Q: What does HSE06@PBE give for a nanosheet of MoTe₂?
A: The valence band maximum below the vacuum level is 4.93 eV.

Q: What does HSE06@PBE give for a nanosheet of Bi₃SbTe₆?
A: The valence band maximum below the vacuum level is 5.42 eV.

Task: estimate the HSE03 result for a nanosheet of Sb₂Te₃ (both in-plane lattice constants changed by +6%).
Answer: valence band maximum below the vacuum level 5.50 eV

Q: What does HSE06@PBE give for a nanosheet of ordered In₀.₅Ga₀.₅O (remark: doubtful)?
A: The valence band maximum below the vacuum level is 7.85 eV.